Simulation summary

## CrCo7Rh (Imm2)
r2SCAN meta-GGA results
remark: doubtful: the cells may be in different spin or electronic states, so their differences needn't come from the stated change
spin polarization around the Fermi energy: -71.80 %
maximum atom-resolved spin moment: 3.127 Bohr magnetons
excess enthalpy over a mechanical mixture of I4/mmm CrRh₈ and I4/mmm CrCo₈: -37.30 meV/atom

## PrNiGe₂ (No. 63)
GGA-PBEsol results
spin polarization around the Fermi energy: 83.75 %
maximum atom-resolved spin moment: 1.873 Bohr magnetons

## Heusler MnPd₂In (110), 4.5 Å thick layer
AM05 results
spin polarization around the Fermi energy: 1.97 %
maximum atom-resolved spin moment: 4.207 Bohr magnetons

## Pt₃Ni (112̄0) (No. 166), 6.8 Å thick layer
r2SCAN meta-GGA results
spin polarization around the Fermi energy: 5.05 %
maximum atom-resolved spin moment: 1.278 Bohr magnetons